DFT results

Compound; Case; Method; Remark; Result
Gd,Sc-codoped polar orthorhombic (Pca2_1) Hf0.5Zr0.5O2 with Gd on 3.12% and Sc on 3.12% of the cation sites and compensating vacancies on 1.56% of the O sites; stress-free, one quasi-random Hf15Zr15GdScO63 cell, uniform polarization reversal with the polar and spacer layers swapping roles; HSE06 on r²SCAN+rVV10 geometries; "not checked against measurements; the band's highest image may be no saddle; may be too low, as this method's own top may lie elsewhere; another path to the same state is lower"; switching barrier 48.7 meV per formula unit
one As atom replacing one Al atom 2.3 Å under the Al-terminated (001) face of theta-phase CuAl2; -; RPBE on rescaled rev-vdW-DF2 geometries; "the same calculation in rev-vdW-DF2 missed its lab check on pure metals; metastable, as the impurity lies lower away from the site"; "substitution energy (As taken from gaseous AsH3 minus 3/2 H2, Al returned to solid Al) 0.28 eV; segregation energy (from the like site 4.7 Å deep, negative if this site is favored) 0.06 eV"
hydroxylated β-Ga2O3(010) with 5.8 terminal and 5.8 bridging OH/nm²; reaction O-H* + Zr(NMe2)4 → O-Zr(NMe2)3* + HNMe2 (first ligand exchange), 1.37 nm² cell; r²SCAN+rVV10; other bonds change too; "Bader charge of the reacting H atom at the transition state 0.60 e; Bader charge of the reacting Zr atom at the transition state 2.50 e; Bader charge of the reacting N atom at the transition state -1.24 e"
gas-phase dissociative electron attachment e⁻ + ZnEt(NEt2) → Zn(NEt2) + C2H5⁻; -; PBE0-D3(BJ)//ωB97X-D3(BJ); not checked against measurements; thermochemical threshold energy at 0 K 3.29 eV
the reaction SiH2CH2CHCH2* → SiHCH2CHCH2* + H* on Si-terminated PtSi(011) (axes b < a < c); -; harmonic transition-state theory on rev-vdW-DF2; this method missed its lab check on barriers; "log10 of the forward rate constant in s⁻¹ (200 °C) 10.0; log10 of the forward rate constant in s⁻¹ (300 °C) 10.5; log10 of the forward rate constant in s⁻¹ (400 °C) 10.9; log10 of the backward rate constant in s⁻¹ (300 °C, per site at unit coverages) 6.3"
otherwise unpassivated GaN(10-10) surface; "reaction Ga(CH3)2* + H* → GaCH3* + CH4(g) (elimination from an adsorbed fragment; the group's CH3 leaves with the other site's H) at two bonded surface atoms (Ga-H and N-Ga(CH3)2), 1.32 nm² cell"; ωB97M-V//r²SCAN+rVV10; not checked against measurements; "reaction energy (to the separated products) 1.00 eV; reaction energy (to the adsorbed products, before desorption) 0.69 eV; desorption energy of the gaseous product 0.31 eV"
Ge(001)-(2×1) with all other surface sites capped by H; reaction Cl* + H* → HCl(g) (recombinative desorption) at the two atoms of one dimer (Ge-Cl and Sn-H), 2.56 nm² cell; rev-vdW-DF2//r²SCAN+rVV10; r2SCAN+rVV10 missed its lab check on barriers; "activation barrier 1.28 eV; reverse barrier (from the adsorbed products) 0.18 eV; overall barrier (largest rise from any state to a later one, desorption included) 1.34 eV"
gaseous silicon dichloride (SiCl2); Si atom (bonded to 2 Cl), isolated molecule; r²SCAN ΔSCF on r²SCAN+rVV10 geometries; -; "core-level Si 2p3/2 binding energy (from the vacuum level, calibrated to one measured line) 109.23 eV; core-level Si 2p3/2 binding-energy shift (relative to Si bonded to 4 H in gaseous SiH4) 2.13 eV; initial-state part of the Si 2p3/2 shift (relative to Si bonded to 4 H in gaseous SiH4) 2.31 eV; final-state (screening) part of the Si 2p3/2 shift (relative to Si bonded to 4 H in gaseous SiH4) -0.18 eV"